Within r2SCAN meta-GGA, bulk diffusion of Cu in Rh (remark: this method missed its lab check) is found to have an activation energy including any defect formation of 3.44 eV.

The C–N complex (C_O–N_O) in ferroelectric orthorhombic HfO₂ (charge 0, at a 4-fold site of O, C1 symmetry, atom: the defect's C, with 1 N, 4 Hf and 2 O as neighbours) was studied in r2SCAN meta-GGA, where its on-site force constant (stiffest axis, with all other atoms held) equals 27.2 eV/Å², its on-site force constant (middle axis, with all other atoms held) equals 21.8 eV/Å² and its on-site force constant (softest axis, with all other atoms held) equals 9.66 eV/Å².

Within r2SCAN with semicore states, a Ga atom (bonded to 4 O at 1.83 to 1.91 Å) in amorphous In-Ga-Zn oxide (In:Ga:Zn = 2:3:1) (defect-free, quenched sample 8) (remark: such values missed their lab check; a learned potential made the glass; the sign means little, as η is near 1) is found to have a quadrupole coupling C_Q of ⁷¹Ga of 17.2 MHz.

A C atom (in CO2; bonded to 2 O, and to Si of the surface) of reacted CO2 (inserted into a surface Si-Si bond) on Si(100)-(2×1), with one NH2 and one H on each dimer, and every NH2 on the same side of the row (coverage 0.85 per nm²) was studied in r2SCAN on r2SCAN+rVV10 geometries (remark: other products may be lower), where its Bader charge of C (ground state) equals 1.01 e.

Co at an interstitial site (Coᵢ) in α-Al₂O₃ (charge 0, spin 1/2, about C1 symmetry, nucleus: Co with 4 O at 1.91 to 2.24 Å and 1 Al at 2.07 Å, part of the defect and with the most spin) was studied in r2SCAN on HSE06 geometries (remark: not checked against measurements; this charge is never the stable one), where its quadrupole coupling eQVzz/h of ⁵⁹Co equals -117 MHz.

Within HSE06 hybrid DFT, the C–vacancy complex (C_As–V_B) in zinc blende BAs (minimum-energy configuration at every charge state) (remark: not checked against measurements) is found to have a lowest principal value of the elastic dipole (positive if it expands the crystal) (charge 0) of -15.5 eV, a middle principal value of the elastic dipole (positive if it expands the crystal) (charge 0) of -15.5 eV and a highest principal value of the elastic dipole (positive if it expands the crystal) (charge 0) of -2.9 eV.

Within RPBE//rev-vdW-DF2, the reaction RuO(dmpd)* → RuO* + dmpd* on Ru(0001) (dmpd: 2,4-dimethylpentadienyl) (remark: close to its periodic image, so may depend on the cell's size; the barrier may be far too high, as the path may not begin at the reactant's lowest pose; the saddle is mainly another motion than the bond's breaking) is found to have an activation barrier from the adsorbed reactant of 0.98 eV.

An O atom (bonded to 4 In; 2.78 Å from the defect) at an O vacancy holding one H (charge +1; as H on metal; the missing O was bonded to 4 In; nearest metals In at 2.0 Å, In at 2.4 Å, In at 2.5 Å, In at 2.7 Å and Zn at 3.1 Å) in a-InZnO (In:Zn = 5:1) was studied in HSE06 on r2SCAN geometries (remark: such values missed their lab check; a learned potential made the glass), where its quadrupole coupling C_Q of ¹⁷O equals 2.61 MHz.

Within PBEsol on HSE06 geometries, W incorporated on the Zr sublattice (W_Zr) in baddeleyite (ZrO₂) (charge -1, spin 3/2, about C1 symmetry, nucleus: Zr with 7 O at 2.05 to 2.27 Å, 3.18 Å from the atom with the most spin) (remark: hardly checked against measurements for such a metal; the isotropic part lacks core polarization) is found to have an axial ⁹¹Zr hyperfine coupling b (A∥ = a + 2b) of -0.33 MHz.

Within r2SCAN meta-GGA, vanadium incorporated on the Si sublattice in 3C-SiC (net magnetization 0 μB (q = +1), 1 μB (q = 0)) (remark: such barriers missed their lab check, and real ones can be far lower) is found to have a classical capture barrier from the configuration-coordinate curves (electron capture at charge +1) of 0.09 eV, a Marcus capture barrier (electron capture at charge +1) of 0.09 eV, a classical capture barrier from the configuration-coordinate curves (hole capture at charge 0) of 0.51 eV and a Marcus capture barrier (hole capture at charge 0) of 0.46 eV.

Within ωB97M-V/C-PCM//B3LYP-D4, the aqueous cleavage of the Si-O bond of Si(OH)-O at a corner of the cube Si8O12, whose other corners bear H (a cluster model of SiO2) by water (helped by H3PO4) (with 3 extra explicit water molecules and 1 M etchant, via a direct route with no adduct, other than the lowest route identified) (remark: this method missed its lab check) is found to have a Gibbs energy barrier at 25 °C (largest rise from the reactants or any minimum reached first) of 99.0 kJ/mol.

Within transition-state theory on rev-vdW-DF2//r2SCAN+rVV10, the reaction N-AlMe(NH2)* + NH3 → N-Al(NH2)2* + CH4 (co-reactant's ligand exchange; following N-H* + AlMe3 → N-AlMe2* + CH4 and then N-AlMe2* + NH3 → N-AlMe(NH2)* + CH4; the grafted Al is bonded to one N and two NH2 of the surface) on NH₂/NH-terminated β-Si₃N₄(0001) (6.0 and 6.0 nm⁻², respectively) (calculated in a cell of 1.50 square nanometers) (remark: r2SCAN+rVV10 missed its lab check on barriers) is found to have a log10 of the rate of crossing the barrier in s⁻¹ (from the gas at 1 Torr, per free site, 100 °C) of -11.9, a log10 of the rate of crossing the barrier in s⁻¹ (from the gas at 1 Torr, per free site, 200 °C) of -8.8, a log10 of the rate of crossing the barrier in s⁻¹ (from the gas at 1 Torr, per free site, 300 °C) of -6.8, a log10 of the rate of crossing the barrier in s⁻¹ (from the gas at 1 Torr, per free site, 400 °C) of -5.3, a log10 of the rate constant of crossing the barrier in s⁻¹ (from the adsorbed state, 100 °C) of -7.5 and a log10 of the rate constant of crossing the barrier in s⁻¹ (from the adsorbed state, 200 °C) of -3.4.